Calculated properties

half-Heusler LiMgSb / HSE06 / theoretical least direct gap 2.51 eV / theoretical band gap with spin-orbit coupling 1.44 eV
NiPd3Hg2Al3 [Amm2] / r²SCAN / density 10.24 g/cm³ / energy above competing phases 33 meV/atom / cohesive energy 3.79 eV/atom / states at Fermi level 0.34 per eV per atom
AgIrO2 [R-3m], elements: metals / r²SCAN / energy of the cheapest swap of two unlike atoms 2.00 eV
Ta3Ru8Sn5 [P4/mmm], neutral Ru-site vacancy / r²SCAN / change of the net moment by a vacancy 2.43 μB
PbHg2Sc3Hf3N5 [P3m1] / PBEsol / volume 14.5 Å³ per atom
HoErTaB6 [P-6m2] / r2SCAN+rVV10 (remark: 4f moments left out) / net magnetic moment 0.00 μB per atom
Sr5GdCuMg5O12 [P21/m] / r²SCAN (remark: the magnetic order is undecided) / net magnetic moment 0.29 μB per atom
BaSr3Be4F16 [P-4] / r²SCAN / volume 12.7 Å³ per atom
Zr7C6 [R-3] / PBEsol / volume 13.8 Å³ per atom
PtMo2O8 [P2/c] / HSE06 / net magnetic moment 0.00 μB per atom
Ag5AlTe4 [P-42m] / r2SCAN+rVV10 / volume 26.7 Å³ per atom
(103) AgCd3Te4 surface [I-42m], slab: large / r²SCAN / adsorption energy of H by r2SCAN 0.09 eV / adsorption energy of OOH by r2SCAN 4.09 eV / adsorption energy of H less that of OOH by r2SCAN -4.00 eV
Ba21W6MoO42 [R-3] / r2SCANh / theoretical band gap 3.80 eV
Ni26Pt5AuGe29Si2B [Pm] / r²SCAN / volume 13.7 Å³ per atom
Gd12Ga4O23 [Pm], neutral Ga-site vacancy, Ga-rich chemical potentials / r²SCAN / formation energy 1.64 eV
Cs8K4LiAg5BiTa5Te24 [F222] / r2SCAN+rVV10 / formation energy -0.76 eV per atom
(041) Hf2ZnN surface [Cmcm] / r²SCAN / surface energy 2.07 J/m²
(10-10) OsIr3 surface [P63/mmc] / r²SCAN / surface energy 2.69 J/m²
RaCa7W8O32 [C2] / r2SCANh / net magnetic moment 0.00 μB per atom
HoCuIn [P-62m] / r²SCAN / formation energy -0.51 eV per atom
Na3Sr2SbO6 [Fddd], (010) surface / r²SCAN / surface energy 0.62 J/m²
(103) Li2TaO3 surface [Immm] / r²SCAN / work function 2.18 eV
(010) Ca15Ti15Ru2O48 surface [P1] / r²SCAN / surface energy 1.12 J/m²
YAlWO5 [Pbam] / r²SCAN / volume 11.4 Å³ per atom